Computed values

Within HSE, LiZn3 in P63/mmc is found to have a V/N of 14.5 Å³ per atom.